Computed values

ordered ZnS$_{0.25}$Se$_{0.5}$Te$_{0.25}$ (Amm2, No. 38), neutral tellurium-on-zinc antisite defect (TeZn) (next to 2 S and 2 Se), cell size N$_{atoms}$ = 32 / LDA (remark: doubtful: the moment doesn't fit the electron count, so bands are partly filled on this k-mesh) / theoretical widest band gap in the vicinity of the Fermi level 0.464 eV / theoretical occupied-unoccupied gap 0.000 eV
NbWV$_{2}$O$_{8}$ (Cm, No. 8), substitutional fluorine impurity at the oxygen site (F$_{O}$) (site 4 of 8), 1 out of 24 / r2SCAN+rVV10 (remark: doubtful: it includes the strain energy of another functional's geometry) / substitutional energy 0.21 eV
ordered Al$_{0.75}$Ga$_{0.25}$P$_{0.75}$Sb$_{0.25}$ (Amm2, No. 38) / r2SCAN+rVV10+SOC / theoretical E$_{g}$ 0.61 eV
KCuS (P63/mmc), neutral Cu-on-S antisite, 24-atom cell, from the pure elements / LDA (remark: doubtful: it includes the strain energy of another functional's geometry) / formation enthalpy 4.53 eV